Relaxed structures from a DFT study of Hf on Al's site next to a vacancy of N in AlN (P63mc)

They can include metastable forms, forms that only their symmetry keeps from distorting, and reference structures, such as a clean host or a free molecule. Many lattices were held, and may come from another functional. Learned potentials proposed many of the starting structures, and made any amorphous part.

A supercell with the defect (79 Al, 1 Hf and 79 N atoms, charge -2), relaxed in r2SCAN:
159
Lattice="-12.4285 0 0 6.2142 -5.3817 9.9579 -1.5536 13.4542 0" pbc="T T T"
Al -12.441 1.784 0.009
Al -9.322 1.787 0.006
Al -6.218 1.795 0.011
Al -7.76 4.481 0.006
Al -1.561 4.474 0.009
Al -6.205 7.176 0.01
Al -3.101 7.175 0.005
Al -10.87 9.872 0.004
Al -7.758 9.877 0.012
Al -4.658 9.872 0.006
Al -1.551 9.868 0.004
Al -12.429 12.557 0.005
Al -3.113 12.556 0.007
N -10.881 -0.901 1.905
N -7.77 -0.922 1.883
N -4.651 -0.906 1.86
N -1.56 -0.897 1.902
N -9.343 1.785 1.896
N -6.271 1.824 1.894
N -3.098 1.791 1.858
N -0.013 1.785 1.906
N -10.874 4.478 1.883
N -7.77 4.495 1.897
N -4.639 4.499 1.881
N -1.558 4.482 1.902
N -9.319 7.179 1.88
N -6.204 7.18 1.908
N -3.101 7.186 1.903
N 0.004 7.175 1.875
N -10.878 9.866 1.902
N -7.761 9.872 1.903
N -4.659 9.872 1.904
N -1.557 9.872 1.903
Al -10.892 0.896 2.498
Al -7.791 0.865 2.471
Al -1.585 0.905 2.504
Al -9.318 3.583 2.476
Al -6.194 3.62 2.471
Al -3.115 3.561 2.523
Al -0.003 3.587 2.481
Al -10.871 6.275 2.461
Al -7.769 6.286 2.481
Al -4.649 6.28 2.499
Al -1.547 6.277 2.481
Al -9.317 8.97 2.481
Al -6.214 8.976 2.498
Al -3.111 8.978 2.496
Al -0.002 8.964 2.477
Al -10.877 11.656 2.498
Al -7.749 11.684 2.525
Al -4.682 11.678 2.505
Al -1.567 11.668 2.499
Al -4.675 0.905 2.601
N -7.912 0.803 4.344
N -6.195 3.752 4.345
N -6.262 -1.899 4.402
N -9.356 -1.819 4.393
N -3.155 -1.766 4.399
N -0.032 -1.777 4.396
N -1.613 0.92 4.399
N 1.505 0.9 4.394
N -9.314 3.585 4.384
N 0.015 3.594 4.385
N -3.033 3.677 4.4
N -7.776 6.299 4.385
N -4.637 6.31 4.395
N -1.534 6.314 4.383
N 1.552 6.272 4.374
N -9.344 8.942 4.383
N -6.213 8.957 4.395
N -3.117 8.994 4.392
N -0.012 8.975 4.38
Hf -6.021 1.68 4.815
Al -7.769 -0.945 4.973
Al -1.609 -0.867 4.987
Al 1.535 -0.894 4.976
Al -4.762 -0.772 5
Al -9.356 1.783 4.976
Al -3.273 1.816 4.999
Al -0.052 1.799 4.98
Al -7.767 4.507 4.975
Al -4.609 4.501 4.975
Al -1.516 4.519 4.985
Al 1.562 4.479 4.97
Al -9.331 7.167 4.971
Al -6.204 7.17 4.976
Al -3.093 7.197 4.976
Al 0.011 7.187 4.969
Al -7.781 9.82 4.989
Al -4.683 9.898 4.983
Al -1.564 9.883 4.974
Al 1.545 9.856 4.972
N -6.227 -3.625 6.889
N -3.1 -3.607 6.883
N 0 -3.586 6.873
N 3.105 -3.596 6.872
N -7.771 -0.912 6.883
N -1.557 -0.897 6.891
N 1.551 -0.898 6.877
N 0.015 1.796 6.881
N 3.102 1.79 6.878
N -7.766 4.494 6.878
N -4.645 4.493 6.888
N -1.523 4.51 6.886
N 1.563 4.48 6.873
N -9.324 7.164 6.871
N -6.211 7.17 6.88
N -3.095 7.178 6.877
N 0.012 7.182 6.87
N -4.662 -0.997 6.964
N -6.244 1.811 6.977
N -3.023 1.84 6.965
Al -4.633 0.88 7.299
Al -6.219 -1.825 7.484
Al -3.105 -1.815 7.487
Al -0.004 -1.79 7.466
Al 3.106 -1.799 7.46
Al -7.771 0.887 7.477
Al -1.535 0.905 7.488
Al 1.556 0.897 7.466
Al -6.207 3.595 7.476
Al -3.078 3.604 7.484
Al 0.007 3.586 7.471
Al 3.117 3.583 7.465
Al -7.767 6.28 7.469
Al -4.653 6.28 7.466
Al -1.54 6.288 7.467
Al 1.557 6.272 7.462
Al -6.215 8.966 7.472
Al -3.104 8.967 7.468
Al -0.002 8.973 7.464
Al 3.099 8.953 7.468
N -4.644 0.887 9.332
N -4.665 -4.489 9.372
N -1.554 -4.492 9.365
N 1.545 -4.482 9.353
N 4.655 -4.498 9.358
N -6.231 -1.812 9.387
N -3.086 -1.81 9.387
N 0.009 -1.793 9.364
N 3.105 -1.799 9.352
N -1.528 0.889 9.389
N 1.561 0.901 9.367
N 4.651 0.886 9.379
N -6.211 3.603 9.379
N -3.098 3.612 9.387
N 0.008 3.589 9.373
N 3.111 3.59 9.369
N -7.769 6.281 9.371
N -4.661 6.285 9.367
N -1.547 6.283 9.357
N 1.559 6.275 9.354
Al -4.658 -0.894 9.918
Al -6.192 1.78 9.907
Al -3.108 1.789 9.916
Al 3.102 -3.592 9.953
Al 1.565 -0.897 9.952
Al -3.1 7.168 9.955
Al 0.005 7.181 9.955
